DFT results

r2SCAN+rVV10 run on H2O adsorbed on GaN(0001), with NH2 on three in four of the top Ga atoms and NH3 on the rest, coverage 0.95 per nm², intact (remark: the slab has an unscreened polarization field) finished: shortest O-H···N hydrogen bond length, from adsorbate H to acceptor N = 1.88 Å, largest-magnitude change in O-H bond length on adsorption (signed) = 0.024 Å
r2SCAN+rVV10 run on Zr(NEtMe)4 adsorbed on amorphous SiO2 with 4.1 OH per nm², coverage 0.69 × 10¹⁴ cm⁻², molecular state (remark: one small patch, and a learned potential made the glass; the surface is metastable, as it has a lower form; at best metastable, as a reacted form is lower in r2SCAN+rVV10) finished: shortest O-H···N hydrogen bond length, from surface H to acceptor N = 1.60 Å, largest-magnitude change in Zr-N bond length on adsorption (signed) = 0.086 Å, largest-magnitude change in C-N bond length on adsorption (signed) = 0.023 Å
r2SCAN+rVV10 run on Mo(NMe2)4 adsorbed on TiN(111), with a full layer of O in the places of the next N, and H on one O in three, coverage 1.08 × 10¹⁴ cm⁻², molecular state (remark: an idealized termination; at best metastable, as a reacted form is lower in r2SCAN+rVV10) finished: shortest O-H···N hydrogen bond length, from surface H to acceptor N = 1.73 Å, largest-magnitude change in Mo-N bond length on adsorption (signed) = 0.051 Å, largest-magnitude change in C-N bond length on adsorption (signed) = 0.017 Å
r2SCAN+rVV10 run on HF adsorbed on Si(100)-(2×1), with one OH and one H on each dimer, and every OH on the same side of the row, coverage 0.85 per nm², intact finished: shortest F-H···O hydrogen bond length, from adsorbate H to acceptor O = 1.53 Å, largest-magnitude change in F-H bond length on adsorption (signed) = 0.047 Å
r2SCAN+rVV10 run on EtI adsorbed on amorphous Si3N4 with 4.3 NH2 and 4.3 NH per nm², coverage 0.86 per nm², intact (remark: one small patch, and a learned potential made the glass; the surface is metastable, as it has a lower form) finished: shortest N-H···I hydrogen bond length, from surface H to acceptor I = 2.88 Å, largest-magnitude change in I-C bond length on adsorption (signed) = 0.011 Å, largest-magnitude change in C-H bond length on adsorption (signed) = 0.007 Å, largest Δd(C-C) on adsorption = -0.002 Å
r2SCAN+rVV10 run on Co(CO)3(NO) on am-Al2O3 with a surface OH concentration of 7.2×10¹⁴ cm⁻², coverage 0.90 × 10¹⁴ cm⁻², molecular state (remark: one small patch, and a learned potential made the glass; the surface is metastable, as it has a lower form) finished: shortest O-H···O hydrogen bond length, from surface H to acceptor O = 1.97 Å, largest-magnitude change in Co-C bond length on adsorption (signed) = -0.017 Å
r2SCAN+rVV10 run on EtCOOH adsorbed on 4H-SiC(0001), with one OH on each top Si atom, coverage 1.02 × 10¹⁴ cm⁻², molecular state (remark: an idealized termination) finished: shortest O-H···O hydrogen bond length, from the adsorbate's H to the acceptor = 1.68 Å, largest-magnitude change in O-H bond length on adsorption (signed) = 0.028 Å, largest-magnitude change in C-O bond length on adsorption (signed) = -0.026 Å, largest Δd(C-C) on adsorption = 0.017 Å
r2SCAN+rVV10 run on HCOOH adsorbed on a free monolayer of MoS2, coverage 0.72 per nm², intact finished: shortest O-H···S hydrogen bond length, from adsorbate H to acceptor S = 2.49 Å, largest-magnitude change in C-O bond length on adsorption (signed) = -0.006 Å, largest-magnitude change in O-H bond length on adsorption (signed) = 0.005 Å, largest-magnitude change in C-H bond length on adsorption (signed) = 0.001 Å